First-principles data

orthorhombic Hf₂SnGeO₈ (space group Immm, orthorhombic) by LDA (remark: doubtful: it includes the strain energy of another functional's geometry) -> energy relative to the composition-weighted average of HfGeO₄ and HfSnO₄ in their Cmmm forms 3.813 meV atom⁻¹